First-principles data

formula; theory; result
OC(O)CC(O)O adsorbed on the Ir (100) facet; rev-vdW-DF2; "net atoms-in-molecules (AIM) charge of the adsorbate -1.28 e; change in work function due to adsorption of one adsorbate per 1.19 nm² 0.76 eV; maximum harmonic vibrational wavenumber of the adsorbate 1778 cm-1"
CHCHCCHCHCO adsorbed on Rh(100); rev-vdW-DF2; "net atoms-in-molecules (AIM) charge of the adsorbate -0.90 e; change in work function due to adsorption of one adsorbate per 1.16 nm² -0.60 eV; maximum harmonic vibrational wavenumber of the adsorbate 3025 cm-1"